compound & symmetry & method & remark & highest optical phonon frequency at Γ [1/cm] \\
\hline
ZnMnSi$_2$O$_6$ & C2/c, #15 & DFT (r2SCAN) & without LO-TO splitting & 1046 \\